| Formula | System | Theory | Remark | Em of the substitutional In–Cu vacancy pair along [-101] [eV] | Em of the substitutional In–Cu vacancy pair along [1-21] [eV] |
|---|---|---|---|---|---|
| indium diffusion along the coincidence-site-lattice interface between copper (111) and nitrogen-terminated TiN(111) | matched at 4:3 surface cells, rotated by 30°, TiN strained by -2.4% and -2.4% | DFT-r2SCAN | this method missed its lab check; an idealized interface | 0.87 | 0.87 |